DFT results

ZrV3Co4Ge4 (Pm, no. 6), lattice parameters set to V3WCo4Ge4 values / hybrid DFT (HSE06) / density of electronic states g(E) within roughly 0.4 eV on either side of the Fermi level: 0.361 states/eV per atom
Ga7N3Sb2As2 (P1) / DFT (LDA) / density of electronic states g(E) within roughly 0.4 eV on either side of the Fermi level: 0.127 states/eV per atom
Pt3PdSe8 (R-3m, no. 166), lattice parameters set to Pt3PdS8 values / rev-vdW-DF2 / density of electronic states g(E) within roughly 0.4 eV on either side of the Fermi level: 0.342 states/eV per atom
Os3O6Br5Cl (Fmm2, no. 42) / DFT (LDA) / density of electronic states g(E) within roughly 0.4 eV on either side of the Fermi level: 0.680 states/eV per atom
ordered Ta1.5Nb0.5Ru (P1, no. 1) / hybrid DFT (HSE06) (remark: doubtful: the cells may differ in a second way, such as a distortion that only some of them made, so their differences needn't come from the stated change) / density of electronic states g(E) within roughly 0.4 eV on either side of the Fermi level: 0.545 states/eV per atom
Ag3BiO4 (Amm2, no. 38) / hybrid DFT (HSE06) / density of electronic states g(E) within roughly 0.4 eV on either side of the Fermi level: 0.200 states/eV per atom
manganese aluminum (MnAl) (Pm-3m, no. 221), two-up, two-down spin sequence / DFT (PBEsol) / density of electronic states g(E) within roughly 0.4 eV on either side of the Fermi level: 1.041 states/eV per atom / largest on-site spin moment: 1.777 Bohr magnetons / ΔE vs. the calculation with initially parallel spins: 87.37 meV per Mn atom [experimental value: MnAl (τ, P4/mmm): ordered moment 1.94 μB (for Mn)]
MgAgZn2S4 (Ama2, no. 40) / mBEEF / density of electronic states g(E) within roughly 0.4 eV on either side of the Fermi level: 0.392 states/eV per atom
Ir3Co (Imm2, no. 44), ↑↑↓ / DFT (PBEsol) / density of electronic states g(E) within roughly 0.4 eV on either side of the Fermi level: 1.314 states/eV per atom / spin polarization around the Fermi energy: -0.34 % / largest on-site spin moment: 1.517 Bohr magnetons / energy relative to the state initialized with parallel spins: 56.37 meV per Co atom
SnPbGe2 (Cc, no. 9) / AM05 / density of electronic states g(E) within roughly 0.4 eV on either side of the Fermi level: 0.143 states/eV per atom
Al2BN2As (P3m1, no. 156), lattice parameters set to Al2BN2P values / DFT (r2SCAN) / density of electronic states g(E) within roughly 0.4 eV on either side of the Fermi level: 0.137 states/eV per atom
Hf3PtS4Te4 (P2/m, no. 10) / MVS / density of electronic states g(E) within roughly 0.4 eV on either side of the Fermi level: 0.230 states/eV per atom
MnGe2 (P4/mmm), spins alternating (100) planes / TM / density of electronic states g(E) within roughly 0.4 eV on either side of the Fermi level: 0.598 states/eV per atom / largest on-site spin moment: 0.836 Bohr magnetons
ordered TiS0.8Se1.2 (C2/m, no. 12), 53% unlike-species pairs, C2/m ordering / r2SCAN+D3(BJ) / density of electronic states g(E) within roughly 0.4 eV on either side of the Fermi level: 0.250 states/eV per atom
Mo4NiGaS8 (F-43m, no. 216), lattice parameters set to Cr4NiGaS8 values / vdW-DF / density of electronic states g(E) within roughly 0.4 eV on either side of the Fermi level: 0.461 states/eV per atom
WCrO6 (P4/nmm, no. 129), P = 10 GPa / DFT (PBEsol) / density of electronic states g(E) within roughly 0.4 eV on either side of the Fermi level: 0.145 states/eV per atom
Fe3CoPd2Ni6 (P4mm, no. 99), ε_biax = +0.5% in the (110) plane / DFT (r2SCAN) / density of electronic states g(E) within roughly 0.4 eV on either side of the Fermi level: 0.617 states/eV per atom / spin polarization around the Fermi energy: -48.19 % / largest on-site spin moment: 3.305 Bohr magnetons / elastic strain energy: 0.727 meV per atom / average in-plane stress (tensile positive): 1.907 GPa
TiFeN (P4/nmm), spins parallel / hybrid DFT (HSE06) / density of electronic states g(E) within roughly 0.4 eV on either side of the Fermi level: 0.310 states/eV per atom / spin polarization around the Fermi energy: -28.06 % / largest on-site spin moment: 2.840 Bohr magnetons
Sc4AgZn2Al (C2, no. 5) / DFT (PBEsol) / density of electronic states g(E) within roughly 0.4 eV on either side of the Fermi level: 0.808 states/eV per atom / E − E(R-3m ordering): 0.548 meV per atom
Pd7Ge4 (Imm2) / DFT (r2SCAN) / density of electronic states g(E) within roughly 0.4 eV on either side of the Fermi level: 0.322 states/eV per atom
Mo4PtNi (P2/m) / DFT (r2SCAN) / density of electronic states g(E) within roughly 0.4 eV on either side of the Fermi level: 0.769 states/eV per atom
Mn5FePt2Ni8 (P-1, no. 2), -3% (001) biaxial strain, out-of-plane dimension fixed / HSEsol / density of electronic states g(E) within roughly 0.4 eV on either side of the Fermi level: 0.325 states/eV per atom / spin polarization around the Fermi energy: -34.66 % / largest on-site spin moment: 3.833 Bohr magnetons
TaCu6Al5 (Cmmm, no. 65), ε_biax = +0.8% in the (001) plane / DFT (PBEsol) / density of electronic states g(E) within roughly 0.4 eV on either side of the Fermi level: 0.397 states/eV per atom / elastic strain energy: 0.520 meV per atom / average in-plane stress (tensile positive): 0.587 GPa
Hf2TiMo9 (Immm, no. 71) / DFT (r2SCAN) / density of electronic states g(E) within roughly 0.4 eV on either side of the Fermi level: 0.642 states/eV per atom